First-principles data

formula & symmetry & system & method & remark & electron affinity (EA) [eV] \\
\hline
ZrPtS2Se2 & Pm & sheet, 1 layer & HSE06@PBE & doubtful & 5.02 \\